First-principles data

When the (1 0 0) surface of AsGaIn<sub>2</sub>P<sub>2</sub> [Imm2, orthorhombic] (6.2 Å film) is calculated with LDA, the ionization energy is 5.35 eV.

We ran HSE06@PBE on the (1 0 0) surface of AsGa<sub>2</sub>P [C2/m, monoclinic] (13.1 Å film) and found that its ionization energy is 4.81 eV.

Measurements on AlAs (F-43m) find an ionisation energy of 6 eV. When the (11-20) surface of wurtzite AlAs (4.0 Å film) is calculated with RPBE, the ionization energy is 5.49 eV.

We ran LDA on the (11-20) surface of CuPt-ordered AsGa<sub>2</sub>Sb [R3m, rhombohedral] (10.6 Å film) and found that its ionization energy is 4.91 eV.

We ran LDA on the (11-20) surface of MgO<sub>2</sub>Zn [P3m1, trigonal] (8.2 Å film) and found that its ionization energy is 6.01 eV.

When the (010) surface of BiSb3Se2Te4 [Cm] (8.4 Å film) is calculated with PBE, the ionization energy is 5.12 eV.

When the (010) surface of Mg3ZnCd2Te6 [Cm] (6.8 Å film) is calculated with HSE06@PBE, the ionization energy is 5.86 eV.

When OSn (P4/nmm) is measured, the ionisation energy is 4.65 eV (film, p-type, measured in air, photoelectron spectroscopy in air). We ran rev-vdW-DF2 on a nanosheet of OSn [Pmn2<sub>1</sub>, orthorhombic] (4 layers) and found that its ionization energy is 5.14 eV.

When the (11-20) surface of PbSe<sub>2</sub>Sn [R-3m, rhombohedral] (8.5 Å film) is calculated with PBE, the ionization energy is 4.53 eV.

We ran HSE06 on the (11-20) surface of CuPt-ordered In2PAs [R3m] (6.3 Å film) and found that its ionization energy is 5.41 eV.

When a nanosheet of GeSb<sub>2</sub>Se<sub>4</sub> [R3m, rhombohedral] (1 layer) is calculated with rev-vdW-DF2 (remark: doubtful), the ionization energy is 5.03 eV.

We ran revPBE on the (0 1 0) surface of GeO<sub>4</sub>Sn [P2<sub>1</sub>/c, monoclinic] (9.3 Å film) and found that its ionization energy is 7.66 eV.

We ran PBE on the (1 0 0) surface of AgBrCl<sub>3</sub>Li<sub>3</sub> [I4mm, tetragonal] (5.2 Å film) and found that its ionization energy is 6.36 eV.

We ran optB88-vdW on a nanosheet of MoSe<sub>2</sub>Te<sub>2</sub>W [Pm, monoclinic] (2 layers) (remark: doubtful) and found that its ionization energy is 5.10 eV.

We ran LAK on the (1 0 0) surface of NbO<sub>5</sub>V [Pmn2<sub>1</sub>, orthorhombic] (7.4 Å film) and found that its ionization energy is 7.39 eV.

When the (11-20) surface of Pb<sub>2</sub>SeTe [R-3m, rhombohedral] (9.0 Å film) is calculated with PBE, the ionization energy is 4.78 eV.